DFT results

baddeleyite (zirconia), interstitial H atom paired with La at the Zr position, charge -1, spin 1/2, about C1 symmetry, nucleus: Zr with 7 O at 2.06 to 2.28 Å, 3.58 Å from the atom with the most spin | PBEsol on HSE06 geometries (remark: hardly checked against measurements for such a metal; this charge is never the stable one; the orbital term is left out, and may be large; the isotropic part lacks core polarization) | ⁹¹Zr anisotropic hyperfine coupling constant b (A∥ = a + 2b): 0.80 MHz
HfZrO4 [Pc], Sr on Hf's site next to Ti on Hf's site, polar orthorhombic phase, Hf and Zr in alternate (001) planes, charge -1, spin 1/2, about C1 symmetry, nucleus: Zr with 7 O at 2.02 to 2.40 Å, 2.1 Å from the atom with the most spin | HSE06 (remark: this charge is never the stable one; the isotropic part lacks core polarization) | ⁹¹Zr anisotropic hyperfine coupling constant b (A∥ = a + 2b): 0.87 MHz